Relaxed structures from a DFT study of interstitial Si near the interface of SiO2 on Si3N4

They can include metastable forms and reference structures, such as a clean host or a free molecule. Learned potentials proposed many of the starting structures, and made any amorphous part.

A periodic cell (H22N162O150Si195, charge +1, net moment 1 μB), relaxed in HSE06:
529
Lattice="11.3 11.3 0 -11.3 11.3 0 0.0291 0.0511 25.4063" pbc="T T T"
O 6.318 10.143 0.147
Si -4.435 8.629 0.247
Si 6.877 8.622 0.235
O -4.98 10.16 0.176
Si 3.223 9.7 0.312
Si -8.077 9.754 0.323
O -0.801 10.542 0.265
O 10.483 10.585 0.341
O -2.177 17.08 0.296
N 1.856 17.823 0.345
O -2.283 5.877 0.366
N 1.81 6.452 0.356
N -0.576 7.837 0.418
N -0.566 19.179 0.394
Si -1.678 2.244 0.697
Si -1.737 13.46 0.656
O 4.977 5.922 0.788
N -7.105 8.378 0.808
N 4.213 8.356 0.822
O 4.994 17.217 0.773
N 1.682 9.243 0.875
N 1.68 20.597 0.895
O -0.227 2.932 0.954
Si 1.254 13.218 1.042
Si 1.14 2.004 1.069
N 3.771 11.121 1.096
N -7.511 11.152 1.129
O -0.273 14.293 1.108
Si -5.207 16.097 1.071
Si 6.148 16.107 1.067
N -3.039 14.32 1.245
N -3.01 3.092 1.295
Si 3.476 3.793 1.341
Si -5.789 10.896 1.33
Si 5.509 10.899 1.288
Si 3.525 15.137 1.265
Si -1.265 17.924 1.324
Si -1.285 6.598 1.412
O 2.651 13.781 1.537
N 6.256 12.331 1.621
N -5.022 12.307 1.718
O -8.752 13.811 1.689
N -6.204 14.789 1.74
N 5.114 14.813 1.694
N -4.677 7.958 1.825
N 6.673 7.975 1.834
Si -0.685 11.048 1.819
N -2.038 12.118 1.773
N 9.245 12.165 1.833
Si 10.597 11.121 1.904
N -0.091 5.497 2.012
Si 1.535 6.11 1.974
N 0.016 16.908 2.01
Si 1.638 17.501 1.975
N 0.677 12.104 2.139
Si -3.517 12.863 2.128
Si 7.762 12.896 2.079
N 0.66 0.868 2.228
N 2.715 4.931 2.344
N 2.707 16.214 2.29
N -4.185 5.286 2.424
Si -6.271 8.406 2.375
Si 5.066 8.396 2.376
N -4.231 16.587 2.403
Si -0.279 15.319 2.458
Si 1.315 9.162 2.569
Si 1.3 20.531 2.589
Si 5.51 13.455 2.714
Si -3.287 15.22 2.727
Si -3.271 3.891 2.805
N -0.319 9.737 2.831
N -6.102 10.035 2.834
N 5.21 10.038 2.805
Si -5.762 13.46 2.784
N -2.106 18.273 2.827
N -2.145 7.114 2.892
Si -7.54 11.017 2.93
Si 3.76 10.992 2.895
Si -3.859 18.215 2.938
N -0.328 21.065 2.869
Si -3.901 6.924 2.951
H -1.026 9.02 2.953
N 1.493 7.524 3.072
N 1.476 18.866 3.069
H -1.013 20.343 3.059
N -1.707 15.525 3.271
N 7.059 13.847 3.411
N -4.159 13.872 3.444
Si -0.331 4.611 3.467
H 3.752 6.796 3.489
N 2.375 10.162 3.519
N 0.874 14.564 3.453
H 3.607 18.183 3.488
N -8.923 10.19 3.55
N 4.292 12.556 3.617
N -1.823 3.842 3.746
N 4.511 7.433 3.691
N -6.902 7.474 3.678
N -6.981 12.565 3.682
Si 0.684 1.676 3.845
N 0.856 3.409 3.753
Si 0.695 12.878 3.781
Si 2.278 15.492 3.779
Si 2.365 4.217 3.858
Si -1.487 17.161 4.035
H -1.599 1.828 4.113
H -1.542 13.32 4.226
N -0.861 1.23 4.449
N -0.888 12.566 4.373
Si -1.645 6.73 4.535
N -0.144 5.998 4.642
N 6.97 7.296 4.612
N -4.485 7.388 4.565
N 2.412 5.655 4.721
Si 1.346 6.905 4.717
N 2.238 16.891 4.672
Si 1.347 18.29 4.712
N -9.362 12.437 4.922
N 1.935 12.411 4.867
N 3.349 14.808 4.917
N 3.413 3.514 5.007
N -2.867 5.575 5.097
Si -6.066 7.218 5.15
Si -9.424 10.716 5.148
Si 1.863 10.689 5.107
Si -7.798 13.156 5.139
Si 3.491 13.154 5.075
N -0.228 17.714 5.123
Si 5.336 7.166 5.179
H 7.369 13.802 5.21
N -2.717 16.687 5.15
H -3.716 14.011 5.306
Si -2.292 4.036 5.459
H -0.735 14.881 5.462
N 0.279 10.458 5.667
N 0.315 21.678 5.741
N -2.048 7.8 5.841
Si -1.068 11.648 5.768
Si 10.248 11.571 5.798
Si -3.526 6.862 5.909
Si 3.252 16.274 5.867
Si -3.379 18.04 5.944
Si 3.298 4.986 5.96
N 4.867 5.64 6.008
N 8.011 14.055 5.968
Si -1.999 15.37 6.007
N 4.804 16.981 5.963
N -3.118 14.071 6.136
N 2.135 19.006 6.056
N 1.848 7.695 6.19
N 3.023 10.142 6.263
N -8.208 10.188 6.264
N -2.409 10.71 6.287
N 8.865 10.666 6.308
H -0.456 4.992 6.362
H 5.485 10.697 6.417
N 5.058 8.273 6.513
H -5.741 10.696 6.48
N -2.028 18.933 6.523
N -6.187 8.294 6.557
N -1.147 4.311 6.651
N -7.143 12.853 6.718
N 4.097 12.862 6.668
Si 3.349 8.511 6.774
Si -7.863 8.58 6.792
Si -0.777 17.816 6.847
Si -2.009 9.11 6.889
Si -7.019 11.164 7.01
Si 4.219 11.162 6.977
Si -2.124 20.456 7.159
N -0.6 0.888 7.304
N -0.605 12.243 7.28
N 2.305 16.455 7.322
N 2.265 5.168 7.368
N -4.327 6.548 7.37
Si 0.32 10.724 7.381
N -1.489 16.329 7.367
Si -5.534 16.565 7.44
Si 5.725 16.598 7.392
N -4.347 17.836 7.351
Si 0.293 21.974 7.442
Si 1.939 18.104 7.545
Si 7.398 13.848 7.554
N 5.975 14.878 7.615
Si 1.814 6.798 7.729
Si 7.856 10.985 7.736
Si -3.853 13.811 7.651
N -5.269 14.839 7.686
Si 6.286 8.131 7.835
N -3.586 9.167 7.764
N 7.543 9.276 7.823
Si -3.33 10.911 7.779
Si -4.951 8.141 7.857
N -0.548 9.342 7.939
N 6.692 12.246 7.892
N -4.52 12.183 7.972
N 1.575 11.619 8.146
Si -6.659 13.852 8.128
Si 4.577 13.897 8.075
N 0.349 18.328 8.113
N -0.673 20.751 8.131
Si -1.088 3.824 8.25
N -9.713 11.517 8.18
N 0.543 3.179 8.294
N 3.155 7.691 8.303
N 0.44 14.612 8.334
N 3.153 19.002 8.32
Si 0.487 1.516 8.426
Si 0.455 12.911 8.407
N -2.435 2.768 8.515
Si 1.927 4.073 8.637
N -2.403 14.081 8.618
Si -1.153 15.282 8.641
N -7.112 10.834 8.727
N 4.152 10.886 8.694
Si 1.87 15.48 8.669
N 4.864 5.537 8.847
N 4.863 16.865 8.827
N 0.566 6.983 8.92
N -8.088 14.368 8.905
N 3.151 14.429 8.882
N -2.426 11.193 9.21
N 8.766 11.255 9.164
Si 5.587 11.721 9.232
Si 0.228 19.775 9.177
Si 0.227 8.64 9.283
Si -5.665 11.668 9.274
Si -7.005 7.037 9.441
Si 4.27 7.014 9.438
N 5.578 8.146 9.448
Si -8.749 10.924 9.442
Si 2.536 11.032 9.425
N -5.678 8.153 9.457
N -1.109 4.904 9.578
Si -1.923 12.789 9.642
Si 9.349 12.812 9.595
H -6.064 16.283 9.609
H 5.273 16.308 9.568
N -6.255 13.149 9.741
N 5.015 13.214 9.678
N 1.665 9.592 9.84
N 1.665 20.742 9.815
N -0.268 1.261 9.97
N -0.237 12.626 9.982
H -1.962 4.909 10.116
N 1.683 4.859 10.156
Si 0.226 5.774 10.19
N -1.136 15.951 10.191
N 1.67 16.238 10.237
N -4.839 10.641 10.31
N 6.387 10.703 10.299
Si -7.797 13.57 10.439
Si 3.502 13.641 10.413
H -2.041 16.039 10.63
Si -3.26 11.18 10.7
Si 7.975 11.234 10.667
N -8.941 12.238 10.693
N 2.371 12.328 10.682
Si 5.835 9.158 10.814
N -0.267 19.555 10.801
N -0.405 8.704 10.876
Si -5.428 9.127 10.853
N 3.841 6.49 11.028
H -2.514 7.073 11.029
N -2.895 12.875 11.028
N 8.398 12.921 11.003
N 3.906 17.814 11.041
Si 0.208 16.018 11.233
H -2.443 18.048 11.172
Si 2.899 5.025 11.349
Si 0.597 0.778 11.357
Si 1.165 9.233 11.447
Si 0.634 12.188 11.38
Si 2.98 16.362 11.365
Si 1.166 20.351 11.414
N -7.671 14.771 11.713
N 3.679 14.797 11.708
N -0.149 6.278 11.826
Si -1.339 7.565 11.76
Si -1.249 18.581 11.836
O -4.249 8.738 11.931
O 7.035 8.752 11.863
N -6.822 9.153 11.916
N 4.456 9.175 11.902
N -10.425 10.533 12.217
N -2.595 10.747 12.244
N 8.683 10.759 12.182
Si -7.517 7.626 12.35
Si 3.756 7.64 12.307
N 0.942 10.693 12.266
N -0.142 17.328 12.323
N 2.027 8.027 12.376
Si -2.229 12.456 12.525
Si 9.069 12.458 12.487
N 2.049 19.259 12.451
N -0.52 1.533 12.583
N -0.534 12.886 12.616
O 2.208 5.428 12.774
O 2.351 16.712 12.842
Si 1.137 6.635 12.919
O -5.704 16.038 12.917
O 5.599 16.054 12.945
Si -3.863 9.934 13.01
Si 7.431 9.923 12.963
N -5.212 11.063 13.032
N 6.087 11.054 13.024
Si 1.244 17.873 13.138
Si -6.782 14.836 13.241
N -1.683 19.479 13.244
N -1.696 8.177 13.318
Si -6.687 10.236 13.306
Si 4.608 10.241 13.304
Si 4.538 14.833 13.255
H -1.189 20.359 13.327
O -8.067 11.071 13.444
H -1.128 8.992 13.522
O 3.264 11.127 13.511
O -5.897 13.541 13.57
O 5.432 13.542 13.568
N 4.662 7.053 13.733
Si -9.619 10.663 13.736
O -3.261 12.929 13.706
O 8.051 12.91 13.688
N -6.643 7.057 13.798
Si 1.703 10.752 13.788
Si -5.286 5.962 13.938
O -3.844 6.757 13.9
Si 6.513 12.432 13.95
Si -5.28 17.266 13.889
O -3.828 18.052 13.861
Si -4.801 12.449 13.956
Si 0.128 1.837 14.111
Si 0.124 13.188 14.141
O 1.187 3.046 14.174
O 1.22 14.364 14.186
O 0.828 6.9 14.498
Si -2.887 7.946 14.525
Si -2.856 19.246 14.472
O 3.595 3.734 14.601
N 7.579 9.434 14.613
O -10.362 11.813 14.556
O 0.918 11.862 14.625
O 3.626 15.007 14.628
O 1.525 9.43 14.665
N -3.723 9.451 14.658
O 1.025 18.141 14.713
O 1.57 20.7 14.709
N 4.853 9.54 14.882
N -6.435 9.564 14.893
O -1.03 2.114 15.179
Si 4.523 7.912 15.227
O -1.02 13.509 15.211
O -5.084 5.148 15.334
Si -6.728 7.942 15.283
O -5.085 16.469 15.299
Si 2.242 3.273 15.395
Si 1.537 8.026 15.443
Si 2.267 14.567 15.42
O -4.918 11.847 15.472
O 6.39 11.82 15.46
Si -5.006 10.21 15.629
Si 6.294 10.18 15.608
Si 1.635 19.359 15.584
O 3.053 7.621 15.807
O -2.144 19.054 15.909
O -2.182 7.758 15.962
O 3.153 19.012 15.994
O -8.873 13.159 16.22
O 2.442 13.155 16.248
O -5.573 7.411 16.319
O 5.638 7.397 16.313
O 1.533 4.346 16.432
O 1.544 15.638 16.451
Si -4.926 5.962 16.717
Si -4.944 17.276 16.689
Si -1.05 1.977 16.779
O -0.758 5.805 16.818
Si -1.041 13.308 16.805
O -0.773 17.095 16.831
O 0.835 8.245 16.871
O 0.861 19.578 16.965
O -2.538 12.867 17.142
Si -1.973 6.78 17.227
O -5.146 9.973 17.236
O 6.16 9.96 17.224
O 8.763 12.836 17.153
Si -1.973 18.106 17.202
O 0.107 0.974 17.269
O -3.433 6.063 17.335
O 0.096 12.271 17.269
O -3.451 17.424 17.304
Si 0.223 4.653 17.377
Si -9.589 12.217 17.377
Si 1.701 12.193 17.376
Si 0.236 15.967 17.392
O -0.733 3.371 17.488
O -9.304 10.605 17.532
O 1.978 10.575 17.489
O -0.7 14.674 17.564
O -5.779 16.425 17.736
O 5.496 16.443 17.759
Si 1.226 9.251 18.09
Si 1.245 20.601 18.167
O -6.578 14.102 18.389
O 4.682 14.108 18.412
Si -3.306 13.079 18.534
Si 7.982 13.083 18.533
O -1.619 7.499 18.649
Si -5.459 10.777 18.611
Si 5.843 10.768 18.599
O -3.986 14.547 18.621
O 7.282 14.543 18.581
O -1.615 18.843 18.619
O -0.202 9.697 18.718
O -4.448 11.999 18.697
O 6.851 11.992 18.695
O -9.009 12.918 18.72
O 2.269 12.871 18.737
Si -5.459 15.217 18.74
Si 5.816 15.215 18.742
O -6.907 11.476 18.768
O 4.394 11.471 18.761
O -0.189 21.041 18.783
O 0.608 5.05 18.881
O 0.656 16.412 18.876
Si 3.83 12.942 19.144
Si -7.448 12.96 19.134
O 2.099 8.398 19.187
O 2.124 19.752 19.256
Si -1.309 8.834 19.526
Si -1.315 20.154 19.54
O -2.212 12.742 19.669
O 9.054 12.801 19.699
O -2.728 9.556 19.771
O 8.562 9.57 19.774
O -5.258 9.833 19.919
O 6.039 9.838 19.919
O 3.84 6.56 20.209
O -5.538 15.937 20.177
O 5.758 15.921 20.188
O 3.856 17.873 20.231
Si 0.746 4.952 20.482
Si 2.504 7.461 20.464
Si 0.749 16.295 20.476
Si 2.532 18.787 20.506
O 1.848 3.801 20.739
O -7.362 13.409 20.681
O 3.894 13.392 20.699
Si -3.925 9.827 20.84
Si 7.369 9.844 20.846
O 1.82 15.117 20.767
O 1.314 6.427 20.898
O 1.332 17.752 20.929
O -0.67 8.734 21.027
Si 4.844 5.611 21.077
Si 4.855 16.909 21.088
O -0.703 20.034 21.054
Si -2.32 12.259 21.204
Si 8.973 12.287 21.227
O -0.676 15.887 21.213
O -0.638 4.531 21.274
Si 3.144 3.236 21.517
O -3.625 11.309 21.476
O 7.672 11.323 21.487
Si 3.129 14.544 21.523
O -1.055 11.347 21.621
O 10.247 11.361 21.585
O 2.869 8.441 21.716
O -8.386 8.456 21.758
O 4.006 4.536 21.962
O -5.489 6.514 21.997
O 5.79 6.533 21.984
O -4.033 8.704 22.002
O 7.259 8.717 22.009
O -2.349 13.696 21.96
O 8.969 13.698 22.027
O 3.997 15.839 21.963
Si -0.458 9.932 22.12
Si -0.454 21.261 22.114
O -10.174 10.266 22.343
Si -1.298 14.871 22.35
Si -1.251 3.542 22.444
O 1.113 10.246 22.39
O -8.63 13.752 22.826
Si -4.479 7.404 22.876
Si 6.804 7.41 22.867
O 2.649 13.801 22.863
O -0.033 14.037 22.891
O -0.013 2.675 22.995
Si -9.098 9.235 22.967
Si 2.186 9.182 22.965
O -3.193 6.504 23.292
O -3.213 17.798 23.281
O -1.186 9.403 23.461
O -1.161 20.79 23.487
Si 1.348 14.31 23.628
O -2.031 15.593 23.605
Si 1.407 2.921 23.683
O -1.968 4.327 23.671
O 1.459 4.597 23.769
O 1.278 8.122 23.795
O 1.403 15.972 23.774
O 1.286 19.478 23.797
O 3.674 6.529 24.01
O 3.69 17.864 23.983
O 3.22 9.799 24.068
O -8.087 9.868 24.081
Si -2.953 5.361 24.426
N -5.187 7.802 24.389
N 6.109 7.783 24.393
Si -2.976 16.64 24.392
Si 2.551 5.477 24.594
Si 2.55 16.839 24.561
H -1.521 13.132 24.673
H 9.529 13.117 24.73
O 1.491 1.871 24.916
O 1.268 13.252 24.873
O -4.369 4.772 25.006
Si -1.345 9.209 25.046
O -4.376 16.072 25.026
Si -6.59 7.177 25.125
Si 4.702 7.161 25.126
O 3.353 15.551 25.133
Si -1.341 20.583 25.067
O 3.371 4.214 25.201
O 8.451 8.848 25.33
Si 1.082 7.961 25.383
O -2.861 8.868 25.356
Si 1.098 19.326 25.384
